With DFT-r2SCAN, we obtain for TaFe4Ni (F-43m, no. 216) an average volume per atom of 12.5 Å^3/atom.
With r2SCAN+rVV10, we obtain for K2Ho2PaS6 (C2/m, no. 12) an average volume per atom of 27.8 Å^3/atom.
Calculations on ScCrPd6 (P4/mmm, no. 123) with DFT-r2SCAN yield an average volume per atom of 15.3 Å^3/atom.
With DFT-r2SCAN, we obtain for Mg6RhIn2 (P-62m, no. 189) an average volume per atom of 20.7 Å^3/atom.
Calculations on Fr2Ag2TiS4 (P4_2/mcm, no. 132) with r2SCAN+rVV10 yield an average volume per atom of 28.1 Å^3/atom.
Calculations on TaNi2Pt6 (C2/m) with DFT-r2SCAN yield an average volume per atom of 14.4 Å^3/atom.
With DFT-r2SCAN, we obtain for WNi4Pt4 (I4/mmm, no. 139) an average volume per atom of 13.4 Å^3/atom.
With DFT-r2SCAN, we obtain for Ti7As4 (C2/m) an average volume per atom of 16.2 Å^3/atom.
Calculations on copper(II) selenate (P-1, no. 2) with DFT-r2SCAN yield an average volume per atom of 13.8 Å^3/atom.
With DFT-r2SCAN, we obtain for CaYGa4 (P6/mmm, no. 191) an average volume per atom of 21.9 Å^3/atom.
With DFT-r2SCAN, we obtain for CuZnP (R3m, no. 160) an average volume per atom of 16.1 Å^3/atom.
Calculations on Rb3CdNi2F9 (P-3m1, no. 164) with r2SCAN+U yield an average volume per atom of 14.6 Å^3/atom.
Calculations on Ba2PdAg (P4/mmm, no. 123) with DFT-r2SCAN yield an average volume per atom of 31.2 Å^3/atom.
Calculations on Tm5V2O12 (C2/m, no. 12) with r2SCAN+U yield an average volume per atom of 12.1 Å^3/atom.
With r2SCAN+U+rVV10, we obtain for BiFe2Si2O9 (P1, no. 1) an average volume per atom of 12.4 Å^3/atom.
Calculations on ScZrZnAl (P4mm) with DFT-r2SCAN yield an average volume per atom of 18.7 Å^3/atom.
With DFT-r2SCAN, we obtain for Ca5AgZn2 (I4/mcm, no. 140) an average volume per atom of 29.3 Å^3/atom.
With r2SCAN+rVV10, we obtain for Rb3Y2InS6 (C2/m) an average volume per atom of 26.4 Å^3/atom.
Calculations on SrMgSn2 (Pnma, no. 62) with DFT-r2SCAN yield an average volume per atom of 29.9 Å^3/atom.
With r2SCAN+rVV10, we obtain for MnTeI (Pmmn, no. 59) an average volume per atom of 29.9 Å^3/atom.
With r2SCAN+rVV10, we obtain for BaSr5Po6 (C2/m, no. 12) an average volume per atom of 40.5 Å^3/atom.
With DFT-r2SCAN, we obtain for NbFeIr (Imma, no. 74) an average volume per atom of 14.8 Å^3/atom.
Calculations on KCeGaS4 (P2_1/m, no. 11) with r2SCAN+rVV10 yield an average volume per atom of 24.6 Å^3/atom.
With DFT-r2SCAN, we obtain for La3Au8Ga3 (C2/m) an average volume per atom of 21.1 Å^3/atom.